First-principles data

Calculations on the gas-phase reaction TiCl(OMe)3 → Ti(OMe)3 + Cl with PBE0-D3(BJ) yield a Ti-Cl distance to the leaving ligand in the reactant of 2.241 Å, a total Wiberg-Mayer bond order to the leaving ligand of 0.83, a relaxed force constant of the bond that breaks of 212 N/m, a Bader charge on the leaving ligand in the reactant of -0.65 e and an electronic dissociation energy to unrelaxed fragments of 469 kJ/mol.